DFT results

CF adsorbed on the clean Ir(111) surface, non-dissociative adsorption, θ = 0.98 nm⁻²
functional: RPBE
shortest bond from adsorbate C to surface Ir: 2.02 Å

CH3CHCHCCH adsorbed on the Al/Ir-terminated IrAl(110) surface
functional: rev-vdW-DF2
shortest bond from adsorbate C to surface Ir: 2.08 Å
shortest bond from adsorbate C to surface Al: 2.23 Å
longest C-C bond length within the adsorbate: 1.52 Å